crystal, case, theory, remark, excess stress per face along the cell's 7.11 Å edge (positive if tensile) [N/m], excess stress per face perpendicular to the cell's 7.11 Å edge (positive if tensile) [N/m], magnitude of the shear excess stress per face along the cell's 7.11 Å edge [N/m]
a free-standing (111) film of 5 cation layers cut from polar orthorhombic (Pca21) HfO2, "polar axis c, with 4 H2O taken up on each face per 45 Å² cell", r2SCAN+rVV10, not checked against measurements; includes the effect of the field from its faces' net charge, -1.06, -0.48, 0.49